First-principles data

compound; case; functional; remark; result
cleavage of the Si–O bond in Si(OH)3-OH by OH⁻ in aqueous solution; plus 6 explicit H2O, etchant conc. 1 M, proceeding associatively; ωB97M-V/SMD//B3LYP-D4; this method missed its lab check; "free energy of activation ΔG_act (25 °C, max. rise from reactants or any prior minimum) 56.2 kJ mol⁻¹; log10 of the reaction rate per bond in 1/s from the Eyring equation at 25 °C with 1 M etchant 2.9; common logarithm of the per-bond second-order rate constant k2 in L mol⁻¹ s⁻¹ (Eyring theory, 25 °C, infinite dilution) 6.2"
Si-C hydrolysis step in acidic wet etching of low-k OSG (modeled by the Si(OH)3-CH3 cluster) with aqueous H3O⁺; 2 more waters included explicitly, 1 mol dm⁻³ etchant, proceeds dissociatively; r2SCAN-D4/SMD//B3LYP-D4; "this method missed its lab check; probably too high, as the hydronium must stay beside the bond"; "free energy of activation ΔG_act (25 °C, max. rise from reactants or any prior minimum) 149.5 kJ mol⁻¹; log10 of the reaction rate per bond in 1/s from the Eyring equation at 25 °C with 1 M etchant -13.4"